At the r2SCAN+rVV10 level, a-Si₀.₃₃₃₃O₀.₆₆₆₇ (remark: a learned potential made the glass; this method failed its lab check; its conductivities tend to be low) shows an Allen–Feldman thermal conductivity κAF at T = 600 K of 1.21 W m-1 K-1.